{"formula": "rubidium bismuth indium sulfide Rb₂BiInS₄", "sg": "P2/c, #13", "xc": "r2SCAN+rVV10", "bulk modulus [GPa]": 47}
{"formula": "LaGaTeO₆", "sg": "P3̄1c, #163", "xc": "r²SCAN", "bulk modulus [GPa]": 146}